DFT results

Formula	Symmetry	System	Functional	Result	measured
CsHo2Te3	No. 164	-	r2SCAN	density 6.65 g/cm³; energy above competing phases 12 meV/atom; states at Fermi level 0.27 per eV per atom	-
GeRuTe	Pmn21	-	optB86b-vdW	density 8.52 g/cm³; energy above competing phases 103 meV/atom	-
KCoO2	No. 166	NM calculation	r²SCAN+U	density 4.90 g/cm³	KCoO2 (tetragonal, P4/nmm): density = 3.65 g/cm³ (powder, directly measured, not X-ray density)
ScTi3B6C	No. 160	-	r2SCAN	density 4.35 g/cm³; energy above competing phases 2 meV/atom; cohesive energy 6.74 eV/atom; states at Fermi level 0.18 per eV per atom	-
Ge3Te4	No. 166	-	rev-vdW-DF2	density 6.28 g/cm³; energy above competing phases 29 meV/atom; states at Fermi level 0.65 per eV per atom	-
Cs4ICl	R-3m	-	vdW-DF3-opt2	density 2.89 g/cm³; energy above competing phases 75 meV/atom; states at Fermi level 0.44 per eV per atom	-
Fe3CoNi4	No. 123	-	r2SCAN	density 8.71 g/cm³; energy above competing phases 49 meV/atom; cohesive energy 4.75 eV/atom; states at Fermi level 0.61 per eV per atom	-
Mn4GaS5	I4/m	-	r2SCAN	density 4.29 g/cm³; energy above competing phases 120 meV/atom; cohesive energy 3.98 eV/atom; states at Fermi level 0.04 per eV per atom	-
KTa(BO3)2	No. 148	-	r2SCAN	density 4.47 g/cm³; energy above competing phases 13 meV/atom; cohesive energy 6.59 eV/atom	-
Pb3HgTi4O12	I4mm	-	r2SCAN	density 7.78 g/cm³; energy above competing phases 33 meV/atom; cohesive energy 5.50 eV/atom	-
HfNb2Cu	No. 131	-	r2SCAN	density 10.21 g/cm³; energy above competing phases 154 meV/atom; cohesive energy 5.72 eV/atom; states at Fermi level 0.99 per eV per atom	-
BaCa2Bi3	No. 63	-	rev-vdW-DF2	density 6.22 g/cm³; energy above competing phases 63 meV/atom; states at Fermi level 0.39 per eV per atom	-
NaCuO	No. 139	-	r²SCAN+U	density 3.80 g/cm³; energy above competing phases -57 meV/atom	-
TlSr2Sm2Ni2O9	Fmm2	-	r2SCAN	density 7.52 g/cm³; energy above competing phases 8 meV/atom; states at Fermi level 0.08 per eV per atom	-
SrCa2Zn4ON4	No. 160	-	r2SCAN	density 5.33 g/cm³; energy above competing phases 12 meV/atom; cohesive energy 3.76 eV/atom	-
Tl3HfS2	R3m	-	r²SCAN+rVV10	density 9.21 g/cm³; energy above competing phases 47 meV/atom; cohesive energy 4.18 eV/atom; states at Fermi level 0.56 per eV per atom	-